{"formula": "Y2ScAl", "sg": "P4/mmm", "xc": "DFT (r2SCAN)", "real part of the dielectric constant at a wavelength of 633 nm": -6.9, "dielectric loss factor ε″ at 633 nm wavelength": 15}
{"formula": "NiAuZn3", "sg": "P21/m, #11", "xc": "DFT (r2SCAN)", "computed E_g^SOC [eV]": 0.00}
{"formula": "Pr5GeSi2", "sg": "I4/mcm, #140", "xc": "DFT (r2SCAN)", "heat of formation [eV per atom]": -0.71}
{"formula": "LiAuAl", "sg": "P63/mmc, #194", "xc": "DFT (r2SCAN)", "Drude plasma frequency [eV]": 7.29, "root-mean-square Fermi velocity [×10⁵ m/s]": 10.9, "product of resistivity and mean free path [×10⁻¹⁶ Ω m²]": 10.4, "lowest free-carrier plasma energy [eV]": 7.20, "largest principal plasma frequency [eV]": 7.45, "product of bulk resistivity and mean free path (ρ_0λ) along the optimal axis [×10⁻¹⁶ Ω m²]": 10.3}
{"formula": "LiCmSe2", "sg": "I41/amd", "xc": "hybrid DFT (HSE06)", "computed smallest valence-to-conduction band separation at the same k-point [eV]": 2.51, "computed E_g^SOC [eV]": 2.19}
{"formula": "Sc5Te", "sg": "Cm", "xc": "DFT (r2SCAN)", "density of states at the Fermi level [per eV per atom]": 0.71}
{"formula": "LiTl", "sg": "Cmce, #64", "xc": "DFT (r2SCAN)", "unscreened Drude plasma energy [eV]": 3.37, "lowest unscreened intraband plasma energy over electric-field directions [eV]": 3.12, "lowest plasmon energy ħω_pl [eV]": 10.03, "−ε′/ε″ (633 nm)": 0.82, "percentage of solar radiation absorbed by an opaque slab [%]": 26, "fraction of daylight transmitted by a 10-nm-thick film [%]": 21}
{"formula": "TiAgAl2", "sg": "P4/mmm, #123", "xc": "DFT (r2SCAN)", "ratio of absorption cross-section to particle volume for a small sphere suspended in water at wavelengths of 400 to 700 nm [μm²/μm³]": 12, "ratio of absorption cross-section to particle volume for a small sphere suspended in water at wavelengths of 700 to 1350 nm [μm²/μm³]": 4.8}
{"formula": "ordered AgCd0.5Zn0.5F4", "sg": "P-1, #2", "xc": "DFT (r2SCAN)", "total magnetic moment per atom [Bohr magnetons per atom]": 0.00}
{"formula": "Na3LaSc2Se6", "sg": "C2/m, #12", "xc": "r²SCAN+rVV10", "E_above_hull [meV/atom]": 24, "E_coh per atom [eV per atom]": 4.57, "volumetric mass density [g/cc]": 4.36}
{"formula": "Ti4AuGeN2", "sg": "P-6m2, #187", "xc": "DFT (r2SCAN)", "Ge-site V_zz [×10²¹ V/m²]": -20.1, "(V_xx − V_yy)/V_zz at the Ge site": 0.00, "Ge quadrupolar coupling constant C_Q (absolute value) [MHz]": 95.3, "highest Ge NQR frequency [MHz]": 15.9, "N-site V_zz [×10²¹ V/m²]": -0.14, "(V_xx − V_yy)/V_zz at the N site": 0.00}
{"formula": "C12H15IO6", "sg": "P21", "xc": "r²SCAN+rVV10", "average Bader charge of C [e]": 0.31, "average Bader charge of H [e]": 0.21, "average Bader charge of O [e]": -1.17, "average Bader charge of I [e]": 0.16}
{"formula": "Sn2SeCl2", "sg": "R-3m", "xc": "r²SCAN+rVV10 shifted to the HSE06 gap", "refractive index at 589 nm (E ⊥ c)": 3.55, "c-axis refractive index at 589 nm": 3.29}
{"formula": "K3TiCl7", "sg": "Cm, #8", "xc": "r²SCAN+rVV10", "electron DOS mass m_de [m0]": 9.4, "conduction-band effective DOS at room temperature [per cm³]": 7.3e+20, "energy offset of the second conduction band from the first [eV]": 0.00, "hole eff. mass [m0]": 5.1, "hole density-of-states effective mass [m0]": 14, "effective density of states for holes at room temperature [per cm³]": 1.4e+21}
{"formula": "Y4RuGa", "sg": "C2/c, #15", "xc": "DFT (r2SCAN)", "density of states at the Fermi level [per eV per atom]": 0.84}
{"formula": "HfZr2Ni2Pd2As4", "sg": "Pm, #6", "xc": "DFT (r2SCAN)", "heat of formation [eV per atom]": -0.88}